DFT results

| Formula | Space group | Method | Bulk modulus K [GPa] | experimental value |
|---|---|---|---|---|
| Co3Ga2Ge | Cmmm | r2SCAN | 186 | - |
| manganese orthotitanate | Imma, orthorhombic | r2SCAN+U | 153 | - |
| Ge1 Ti1 | Pnma, orthorhombic | r2SCAN | 136 | - |
| Au1 Fe1 V1 | P4/nmm, tetragonal | PBEsol | 198 | - |
| double perovskite La2MgSnO6 | - | r2SCAN | 148 | - |
| Fr6Te2S | Pnma | r2SCAN+rVV10 | 13 | - |
| CoRu7 | P-6m2 | r2SCAN | 313 | - |
| Np1 O6 Tl2 | Pbcn, orthorhombic | r2SCAN | 52 | - |
| Ni5Fe6TiO16 | P2/m | r2SCAN | 199 | - |
| Cl6 Ni1 V2 | C2/m, monoclinic | r2SCAN+U | 18 | - |
| manganese pyroantimonate | Fd-3m, cubic | r2SCAN+U | 174 | - |
| KFeCrV2O8(OH) | P21/m | r2SCAN | 68 | - |
| N8 Sc3 Ti4 | I4/mmm, tetragonal | r2SCAN | 234 | - |
| Ru3Rh | P63/mmc | PBEsol | 332 | - |
| Fe6 Ta1 Zr2 | P-3m1, trigonal | r2SCAN | 153 | - |
| Ti3N | P-31c | r2SCAN | 157 | - |
| Ni1 Pd1 | P4/mmm, tetragonal | r2SCAN | 195 | - |
| α-chromia | - | r2SCAN+U | 233 | bulk modulus 233.9 GPa (α-Al2O3 type (trigonal), single crystal, 293 K, adiabatic, Hill average, ultrasonic pulse) |
| O18 S6 | R-3, rhombohedral | r2SCAN+D4 | 14 | - |
| Mo1 O2 Sr1 | P4/mmm, tetragonal | r2SCAN+U | 112 | - |
| Ti4FeCo | F-43m | r2SCAN | 130 | - |
| Be1 Co6 Si12 | Cm, monoclinic | r2SCAN | 182 | - |
| molybdenum(III) oxide | P21/m, monoclinic | r2SCAN | 196 | - |
| N3 Nb1 Zr2 | R3m, rhombohedral | r2SCAN | 279 | - |
| HfZrMn4 | R3m | r2SCAN | 71 | - |
| B2 Mn1 O8 Si2 | P-31c, trigonal | r2SCAN+U | 152 | - |
| MoP2S2 | P63/mmc | r2SCAN+rVV10 | 47 | - |
| Nb2VS4 | P-31m | r2SCAN+rVV10 | 101 | - |
| Al5 Ca2 F19 | P21/m, monoclinic | r2SCAN | 61 | - |
| calcium fluoride | P42/mnm, tetragonal | r2SCAN | 71 | CaF2 (fluorite, Fm-3m): bulk modulus 86.3 GPa (298 K, adiabatic) |
| Ag1 F6 Li2 | P21/c, monoclinic | r2SCAN | 35 | - |
| Al1 Fe2 O6 V1 | P1, triclinic | r2SCAN+U | 194 | - |